Calculated properties

r2SCAN+rVV10 run on one HCl molecule on free-standing pristine hexagonal bilayer SiO2, at the transition state for passing through finished: widening of the pore, nearest-Si in-plane shift away from the guest, averaged = 0.04 Å, widening of the pore, nearest-O in-plane shift away from the guest, averaged = 0.07 Å